First-principles data

When BaGa2Al4 intermetallic [Cmmm] is calculated with MACE-MPA-0 (machine-learned potential), the frequency of the lowest Γ-point optical mode (negative values denote imaginary frequencies) is -41.45 cm-1. When Nb3W intermetallic [R-3m] is calculated with DFT (PBEsol), the frequency of the lowest Γ-point optical mode (negative values denote imaginary frequencies) is 143.1 cm-1. When V3W3Mo2 intermetallic [Immm] is calculated with DFT (PBEsol), the frequency of the lowest Γ-point optical mode (negative values denote imaginary frequencies) is 100.1 cm-1. We ran PET-OMat-S (machine-learned potential) on Ti2Cr intermetallic [I4/mmm] and found that its frequency of the lowest Γ-point optical mode (negative values denote imaginary frequencies) is 168.1 cm-1.